DFT results

InFe2CuSe4 (I-42m) was studied in HSE, where its high-frequency dielectric constant equals 7.38, its index of refraction equals 2.72, its n_max − n_min equals 0.138, its below-bandgap Fresnel reflectance equals 0.213 and its clamped-ion polarisability equals 30.5 Å³ per formula unit.

Ca10V6O25 (P-6) was studied in HSE, where its high-frequency dielectric constant equals 3.21, its index of refraction equals 1.79, its n_max − n_min equals 0.015, its below-bandgap Fresnel reflectance equals 0.080 and its clamped-ion polarisability equals 59.5 Å³ per formula unit.